MoAs2 (molybdenum diarsenide) (#12) by mBEEF => calculated band gap 0.0 eV [expt.: band gap 0 eV (a metal, no gap)]
NiB (Cmcm) by DFT-HSE06 => calculated band gap 0.0 eV [expt.: band gap 0 eV (metallic, no gap)]
PtGaNb3Ta3 (#148), superlattice with 2/2 periodicity by DFT-PBEsol => calculated band gap 0.0 eV
ordered Ta0.5Nb0.5CrC (#156) by DFT-r2SCAN => calculated band gap 0.0 eV
ordered NiPdGe0.5Si0.5 (#123), superlattice with 2/2 periodicity by DFT-r2SCAN => calculated band gap 0.0 eV
ZnPtO2 (#166) by DFT-r2SCAN => calculated band gap 0.0 eV
ordered Mg0.75Zn0.25Se0.5S0.5 (#35), superlattice with 1/1 periodicity by HSE03 => calculated band gap 3.2 eV
Po3Bi2, two-dimensional crystal, bilayer, parallel stacking, Po above subsurface Po by HSE06+D3 => calculated band gap 0.4 eV
In4NiCuAg2 (#187), superlattice with 1/1 periodicity by HSE12 => calculated band gap 0.0 eV
Y4O (#15) by DFT-PBEsol => calculated band gap 0.0 eV
SiP (silicon phosphide), two-dimensional crystal, double layer, interlayer rotation 180°, P at the Si top site by vdW-DF3-opt2 => calculated band gap 0.9 eV
AgAuCu2Co2Sn2 (Pmmm), 1 + 1 superlattice by WC => calculated band gap 0.0 eV
cubic calcium zirconate (#221) by SOGGA11-X => calculated band gap 7.1 eV
ordered In0.5Ga0.5P0.5As0.25Sb0.25 (#5), superlattice with 3/3 periodicity by N12-SX => calculated band gap 1.1 eV
CaGeN (#129) by DFT-HSE06 => calculated band gap 0.0 eV
ZrRu2Si2 (I4/mmm) by DFT-HSE06 => calculated band gap 0.0 eV